Compound, Space group, Case, Method, Remark, E_vac − E_CBM [eV]
CaSn₂Te₃(101̄0) surface, P3̄m1, film thickness 3.9 Å, DFT (r2SCAN), -, 4.1
SrAl₂As₂(112̄0) surface, P6₃/mmc, film thickness 4.0 Å, DFT (PBEsol), -, 3.0
Pb2SeTe, Pmn21, "(010) surface, 12.6 Å film", hybrid DFT (HSE06), doubtful: the cell's symmetry or starting geometry may have kept it from a lower structure, 3.6
CaMnF6, Fm-3m, "(001) surface, 12.1 Å film", hybrid DFT (HSE06), -, 5.6
ordered Mg₀.₅Hg₀.₅S(010) surface, Cm, film thickness 8.2 Å, sX-LDA, -, 4.3
HfPt₂Se₃Te₃, Cm, "2D form, 1 layer thick", r2SCAN+D3(BJ), doubtful, 4.5
double perovskite CaHe₂ZrF₆(110) surface, -, film thickness 9.0 Å, DFT (r2SCAN), -, 3.1
BaSr₃Sb₂O(100) surface, I4mm, film thickness 5.0 Å, hybrid DFT (HSE06), -, 1.5
TlGeSbBr6, P312, "(11-20) surface, 3.6 Å film", DFT (r2SCAN), -, 4.3
Pb₄CdS₅(100) surface, Immm, film thickness 8.2 Å, hybrid DFT (HSE06), "doubtful: the cells may differ in a second way, such as a distortion that only some of them made, so their differences needn't come from the stated change", 3.0
RbSb₂(110) surface, C2/m, film thickness 8.0 Å, mBEEF, -, 2.6
BiIn₂SbTe₆, Pm, "2D form, 1 layer thick", r2SCAN+D3(BJ), doubtful, 4.6
ordered Ga₀.₇₅Al₀.₂₅As₀.₅Sb₀.₅(010) surface, Cm, film thickness 4.2 Å, DFT (r2SCAN), -, 3.7
MgCd2S2Se, Imm2, "(100) surface, 6.2 Å film", DFT (r2SCAN), -, 3.7
Ca₂MgAsSb(100) surface, Cmc2₁, film thickness 6.6 Å, MS0, -, 3.3
ordered W₀.₅Mo₀.₅S₁.₅Se₀.₅, Pmc2₁, "2D form, 2 layers thick", DFT (LDA), doubtful, 4.7